Calculated properties

Crystal & Symmetry & System & experiment & Method & Remark & Result \\
\hline
Cd2 Hg1 S2 Se1 & P3m1 & -0.8% (0001) biaxial strain & - & PBE & without LO-TO splitting & highest phonon wavenumber at q = 0 (without LO–TO splitting) 270 cm-1 \\
Fe4 La1 Si4 Ti1 & C2/m & - & - & BLYP & doubtful & highest spin moment of any atom 0.015 μB \\
C1 N2 Ti3 & P2$_1$/m & - & - & PBE & - & cell volume per atom 10 Å³ per atom \\
Sn2 Te3 Zn1 & P-3m1 & - & - & PET-MAD-S 1.6 (machine-learned potential) & - & G$_{VRH}$ 15.65 GPa; Young's modulus (Voigt–Reuss–Hill average) 41.90 GPa; single-crystal elastic constant C11 59.23 GPa; single-crystal elastic constant C12 37.95 GPa; single-crystal elastic constant C13 31.18 GPa; single-crystal elastic constant C33 70.77 GPa \\
L11 PtCo & - & - & PtCo (P4/mmm): band gap = 0 eV (metallic, no gap) & optB88-vdW & - & computed electronic band gap 0.0 eV \\
Cd1 S1 Se1 Zn1 & Pmm2 & - & - & Stillinger-Weber (force field) & - & G$_{VRH}$ 36.44 GPa; Young's modulus (Voigt–Reuss–Hill average) 92.92 GPa; Hill-averaged Poisson ratio 0.275; longitudinal wave velocity of the polycrystalline aggregate 4.822 km s⁻¹; S-wave velocity of the polycrystalline material 2.687 km s⁻¹; Debye temperature Θ$_D$ from the average sound velocity 309.9 K \\
aluminum orthotantalate & P-4m2 & pressure: 1.5 GPa & - & GW (G₀W₀@LDA) & - & computed E$_g$^dir 4.948 eV \\
Pb2YNbO6 & Fm-3m & - & - & MACE-MPA-0 (machine-learned potential) & - & cell volume per atom 15 Å³ per atom \\
Co7 Ge6 Zr4 & Im-3m & -0.5% uniaxial deformation along [001] & - & PBE & - & cell volume per atom 14 Å³ per atom \\
B1 zirconium(III) nitride & - & - & shear modulus = 160 GPa, Young's modulus = 510 GPa (fcc), C11 = 471 GPa (rock salt), C12 = 88 GPa (rock salt) & PBE & - & D(E) averaged from about 0.2 eV below to about 0.2 eV above E$_F$ 0.335 states/eV per atom; Fermi-surface average of v$_F$ 10.20 10⁵ m/s; G$_{VRH}$ 151.5 GPa; Young's modulus (Voigt–Reuss–Hill average) 378.1 GPa; single-crystal elastic constant C11 533.6 GPa; single-crystal elastic constant C12 107.8 GPa \\
strontium hafnium oxide & P4/mbm & - & - & r²SCAN & - & cell volume per atom 14 Å³ per atom \\
VGeSi & P4mm & - & - & MACE-MPA-0 (machine-learned potential) & - & cell volume per atom 14 Å³ per atom \\